Simulation summary

the study of adsorption in HSE06 (starting from r²SCAN's structures) run on Ni3In2Sb (space group Cmcm, #63), (021) face finished: ΔE_H* (HSE06) = -0.41 eV, ΔE_S* (HSE06) = -0.89 eV, E_ads(H) − E_ads(S) (HSE06) = 0.48 eV